r2SCAN+rVV10 gives TiCCl₅F₃ (space group P1̄) a calculated band gap of 3.5 eV.

DFT (r2SCAN) gives Ba₅NiSn₂ (space group Fmmm) a density of 5.03 g/cm³ and a cohesive energy of 3.13 eV/atom.

r2SCAN+U gives LiMn₂O₄ (space group P2/m) (remark: the magnetic order is undecided) a magnetisation of 1.08 T and a lead of parallel spins over the best other order of -0.3 meV per magnetic atom.

DFT (r2SCAN) gives SrMgCoIn₄ (space group P4/mmm) a bulk modulus of 48 GPa.

DFT (r2SCAN) predicts that Ti₃Fe₁₀Si₇ (space group I4/mmm) has a volume of 11 Å³ per atom.

hybrid DFT (HSE06) predicts that SrO₂ (space group C2/c) has a magnetic moment of 0.0 μB per atom.

DFT (r2SCAN) gives LiMn₅Au₃ (space group Amm2) a magnetic moment of 0.0 μB per atom.

DFT (r2SCAN) gives Mn₂C (space group I4₁/amd) a largest atomic moment of 3.04 μB, a magnetisation of 0.00 T, a size of the spin polarisation at Fermi level of 0.0 % and a lead of parallel spins over the best other order of -17 meV per magnetic atom.

DFT (r2SCAN) predicts that Sr₂Rh₃Ga (space group P6₃/mmc) has a calculated band gap of 0.0 eV.

DFT (r2SCAN) predicts that Rb₂Mn₅O₁₀ (space group C2/m) has a magnetic moment of 0.0 μB per atom.

DFT-PBE predicts that vacancy-ordered double perovskite Cs₂PdI₆ has a formation energy of -0.8 eV per atom.

DFT (r2SCAN) gives RbAgF₆ (space group R3̄) a volume of 16 Å³ per atom.